Calculated properties

Within r2SCAN meta-GGA, tetragonal Cl15 Li31 Mn1 O8 S1 in P4mm, tetragonal (remark: the magnetic order is undecided) is found to have a maximum local magnetic moment of 3.92 μ_B, a μ_0M_s of 0.08 T and an energy change from FM to the most stable non-FM ordering of -1 meV per magnetic atom. Within r2SCAN meta-GGA, the (211) surface plane of pyrochlore Pb$_{2}$Os$_{2}$O$_{7}$ is found to have a γ$_{surf}$ of 0.40 J m⁻². Mg2NiO3 in Immm was studied in HSE06 hybrid DFT, where its calculated smallest direct gap equals 5.35 eV, its density equals 4.68 g cm⁻³ and its decomposition energy ΔE$_{d}$ (compound minus competing phases) equals 3 meV atom⁻¹. Within r2SCAN meta-GGA, the (101) surface plane of orthorhombic Re5 Sc3 W1 in Imma, orthorhombic is found to have a γ$_{surf}$ of 2.79 J m⁻². Within r2SCAN+rVV10, tetragonal B2 C2 Ca1 in I4/mcm, tetragonal is found to have a bulk modulus K of 145 GPa. tetragonal As1 Ga27 N26 in I$\bar{4}$m2, tetragonal was studied in HSE06 hybrid DFT, where its calculated band gap equals 0.00 eV. The (100) surface plane of orthorhombic lanthanum ferrite was studied in r2SCAN+U, where its ionization potential (IP) equals 5.69 eV. A neutral vacancy on the Mn sublattice in tetragonal Bi2 La1 Mn1 in P4/nmm, tetragonal was studied in r2SCAN meta-GGA, where its change in total cell magnetization due to one vacancy equals 3.37 μ_B.